Calculated properties

Task: estimate the r²SCAN result for the Mg-Pt-Cu compound Mg5Pt6Cu (Immm).
Answer: intraband plasma frequency 6.23 eV, rms electron group velocity at EF 9.18 ×10⁵ m/s, resistivity–mean free path product (ρλ) 12.2 ×10⁻¹⁶ Ω m², lowest free-carrier plasma energy 5.85 eV, ħω_p (max) 6.78 eV and ρλ product along the best axis 10.7 ×10⁻¹⁶ Ω m²

Task: estimate the r²SCAN result for K4V2O3(SO4)4 (P-1).
Answer: elastic constant C11 31.0 GPa, elastic constant C12 16.8 GPa, elastic constant C13 16.8 GPa, elastic constant C22 40.3 GPa, elastic constant C23 14.6 GPa and elastic constant C33 39.1 GPa

Task: estimate the r²SCAN+U result for niobium tungsten oxide (Nb9WO25) (P4/n).
Answer: E_form -2.9 eV atom⁻¹

Task: estimate the r²SCAN result for the Ti-In compound Ti7In3 (C2/m).
Answer: bulk modulus B 103 GPa

Task: estimate the r²SCAN result for Ce8MnS17 (C2/m).
Answer: intraband plasma frequency 0.40 eV, rms electron group velocity at EF 0.52 ×10⁵ m/s, resistivity–mean free path product (ρλ) 195 ×10⁻¹⁶ Ω m², lowest free-carrier plasma energy 0.17 eV, ħω_p (max) 0.48 eV and ρλ product along the best axis 126 ×10⁻¹⁶ Ω m²

Q: What does r²SCAN give for Ba2AuZn6Al (C2/m)?
A: The electric field gradient Vzz at Ba is -5.44 ×10²¹ V/m², the EFG asymmetry (Ba) is 0.32, the Ba quadrupolar coupling constant CQ (absolute value) is 31.1 MHz, the maximum barium nuclear quadrupole resonance (NQR) frequency is 15.8 MHz, the electric field gradient Vzz at Al is 0.73 ×10²¹ V/m² and the EFG asymmetry (Al) is 0.02.

Task: estimate the r²SCAN result for the Ca-Sc-Zn compound CaSc2Zn6 (P6/mmm).
Answer: average volume per atom 18 Å³ per atom

Task: estimate the r²SCAN shifted to the HSE06 gap result for thallium calcium tantalum oxide (TlCa2TaO6) (R3).
Answer: real part of the refractive index at 589 nm with the electric field perpendicular to c 2.16 and refractive index n in the crystallographic c direction at λ = 589 nm 2.09

Task: estimate the r²SCAN result for the La-Rh-Al compound La3RhAl (C2/m).
Answer: bulk modulus B 43 GPa

Task: estimate the r²SCAN+rVV10 result for SrLa5P6 (C2/m).
Answer: partial DOS of Sr 4d states at EF per eV and Sr atom 0.22, partial DOS of La 5d states at EF per eV and La atom 0.15, partial DOS of La 4f states at EF per eV and La atom 0.12 and partial DOS of P 3p states at EF per eV and P atom 0.93

Task: estimate the r²SCAN+rVV10 result for C30H26Co3O16 (P-1).
Answer: Co 3d electron count per atom (filled states) 7.2, centroid of the occupied Co 3d PDOS (E_VBM = 0) -1.88 eV, H 1s electron count per atom (filled states) 0.5, centroid of the occupied H 1s PDOS (E_VBM = 0) -7.36 eV, C 2p electron count per atom (filled states) 2.5 and centroid of the occupied C 2p PDOS (E_VBM = 0) -5.98 eV

Task: estimate the r²SCAN+U result for monoclinic erbium nickelate (remark: 4f moments left out).
Answer: volume scaling exponent of the magnetic moment 1.16 and modulus of hydrostatic compression 200 GPa

Task: estimate the HSE06 result for Tl2GeBr4 (C2/m).
Answer: calculated energy gap 2.2 eV

Q: What does r²SCAN give for potassium tetrafluoroiodate (KIF4) (I4/mcm)?
A: The average Bader charge of K is 0.92 e, the average Bader charge of I is 1.91 e and the average Bader charge of F is -0.71 e.

Task: estimate the r²SCAN+rVV10 result for strontium gold zinc antimonide (Sr3Au2Zn2Sb4) (P-3m1).
Answer: volume-normalised absorption cross-section of a small spherical particle in water over 400–700 nm 9.7 μm²/μm³ and volume-normalised absorption cross-section of a small spherical particle in water over 700–1350 nm 1.5 μm²/μm³

Q: What does r²SCAN+rVV10 give for barium lanthanum selenide (BaLaSe2) (R-3m)?
A: The intraband plasma frequency is 3.85 eV, the rms electron group velocity at EF is 6.38 ×10⁵ m/s, the resistivity–mean free path product (ρλ) is 21.7 ×10⁻¹⁶ Ω m², the lowest free-carrier plasma energy is 3.83 eV, the ħω_p (max) is 3.90 eV and the ρλ product along the best axis is 21.1 ×10⁻¹⁶ Ω m².